First-principles data

InGaZnO4 (amorphous), In atom (bonded to 5 O; to 6 O without the defect; 3.77 Å from the defect) at interstitial H (charge -1; as H on metal; nearest metals Zn at 1.6 Å, Ga at 1.8 Å, Ga at 2.7 Å, In at 3.1 Å and Ga at 3.3 Å) by LAK on r2SCAN geometries (remark: such values missed their lab check, which had only other elements; a learned potential made the glass; usually not the lowest form at this charge) => quadrupole coupling C_Q of ¹¹⁵In 162 MHz